Calculated properties

[WC] Heusler ErPd2Sn: electronic density of states near the Fermi level (within about 0.2 eV) = 4.611 states/eV per atom, mean carrier speed at the Fermi energy = 0.746 10⁵ m/s, spin polarization around the Fermi energy = -90.21 %, max. atomic spin moment ms = 2.542 Bohr magnetons; vs experimental value: ordered moment 5.7 μB (L2_1 (Heusler), for Er)
[r2SCAN] VPd2Au [R3m], (11-20) surface, 5.5 Å film (remark: doubtful): electronic density of states near the Fermi level (within about 0.2 eV) = 0.632 states/eV per atom, spin polarization around the Fermi energy = -0.58 %, max. atomic spin moment ms = 1.960 Bohr magnetons
[r2SCAN] monoclinic Au6In3Sb2(001) surface [P21/c, monoclinic], 9.8 Å film (remark: doubtful: the cells may differ in a second way, such as a distortion that only some of them made, so their differences needn't come from the stated change): electronic density of states near the Fermi level (within about 0.2 eV) = 0.366 states/eV per atom
[optB88-vdW] orthorhombic TiTaB3(001) surface [Cmcm, orthorhombic], 7.7 Å film: electronic density of states near the Fermi level (within about 0.2 eV) = 0.394 states/eV per atom
[AM05] NiAs-type titanium monosulfide: electronic density of states near the Fermi level (within about 0.2 eV) = 0.630 states/eV per atom, mean carrier speed at the Fermi energy = 2.777 10⁵ m/s
[PBEsol] rhombohedral ScPd3Au3(0001) surface [R-3, rhombohedral], 9.3 Å film: electronic density of states near the Fermi level (within about 0.2 eV) = 0.449 states/eV per atom
[r²SCAN+rVV10+SOC] hexagonal Ru4Pt(10-10) surface [P63/mmc, hexagonal], 4.7 Å film: electronic density of states near the Fermi level (within about 0.2 eV) = 1.234 states/eV per atom
[MVS] orthorhombic LaCuGe2 [Cmcm, orthorhombic]: electronic density of states near the Fermi level (within about 0.2 eV) = 0.224 states/eV per atom
[r2SCAN] MnMoP2 [P63/mmc], (11-20) surface, 4.8 Å film: electronic density of states near the Fermi level (within about 0.2 eV) = 0.479 states/eV per atom, spin polarization around the Fermi energy = -5.75 %, max. atomic spin moment ms = 3.588 Bohr magnetons
[r2SCAN] Zr2Zn3 [P4/mbm], (100) surface, 12.9 Å film: electronic density of states near the Fermi level (within about 0.2 eV) = 0.515 states/eV per atom
[HSEsol] tetragonal Sc5Sb4S(100) surface [I4/mmm, tetragonal], 6.0 Å film: electronic density of states near the Fermi level (within about 0.2 eV) = 0.447 states/eV per atom
[PBEsol] B2 ScZn [Pm-3m], (110) surface, 7.0 Å film: electronic density of states near the Fermi level (within about 0.2 eV) = 1.065 states/eV per atom
[HSE06] rhombohedral Ru5Rh(10-10) surface [R32, rhombohedral], 6.7 Å film: electronic density of states near the Fermi level (within about 0.2 eV) = 0.876 states/eV per atom
[PBEsol] TbRu2P2 [I4/mmm], (100) surface, 6.0 Å film: electronic density of states near the Fermi level (within about 0.2 eV) = 1.774 states/eV per atom, spin polarization around the Fermi energy = -67.91 %, max. atomic spin moment ms = 5.883 Bohr magnetons
[PBEsol] tetragonal LaUAs2(110) surface [P4/mmm, tetragonal], 8.8 Å film: electronic density of states near the Fermi level (within about 0.2 eV) = 2.009 states/eV per atom, spin polarization around the Fermi energy = 80.06 %, max. atomic spin moment ms = 2.176 Bohr magnetons
[PBEsol] orthorhombic W5Ag3(010) surface [Immm, orthorhombic], 11.3 Å film: electronic density of states near the Fermi level (within about 0.2 eV) = 0.830 states/eV per atom